Q: What does HSE06 on r2SCAN geometries give for an O atom (bonded to 1 In and 2 Ga; 2.37 Å from the defect) at interstitial H (charge -1; as a hydroxyl; nearest metals Zn at 2.1 Å, Ga at 2.3 Å, Ga at 2.5 Å, In at 2.9 Å and In at 3.2 Å) in non-crystalline InGaZnO4 formed by cooling at 270 kelvin per picosecond (remark: such values missed their lab check; a learned potential made the glass; metals trap two of the electrons, and in HSE06 such forms are almost never as stable as charge +1; includes a lasting rearrangement of the glass)?
A: The ¹⁷O quadrupolar coupling constant C_Q is 4.40 MHz.